Calculated properties

* FrLiTe (P4/nmm): PET-MAD-S 1.6 (machine-learned potential) cell volume per atom 36.4 Å³/atom
* CrSbSe3 (No. 62), substitutional Sn on the Sb site (Sn_Sb), on 1 of 8 sublattice sites: rMS-RPBEl total spin magnetic moment of the cell 23 μ_B, largest on-site spin moment 3.101 μ_B
* Ta2NbSi2(100) slab (No. 127), 13.4 Å thick layer: PET-OMAD-S (machine-learned potential) E_surf 2.67 J m-2
* SiSb2Te4 (R-3m), sheet, 2 layers: optPBE-vdW directional harmonic mean hole mass ⟨1/mh*⟩⁻¹ 0.337 m_0